Simulation summary

HSE06 ΔSCF on r2SCAN+rVV10 geometries run on clean (1̄11) face of ZrO₂ in the monoclinic phase, surface Zr atom (bonded to 6 O, and to F of the adsorbate; 1.3 Å below the adsorbate-free surface's top heavy atom) beside reacted HF (split into F (on Zr) and H (on O)), coverage 0.75 per nm² (remark: its lab check passed, but had no case like this; other products may be lower; less sure for a transition metal in a compound) finished: binding energy offset of the zirconium 3d5/2 photoemission peak from the substrate's own peak = 0.14 eV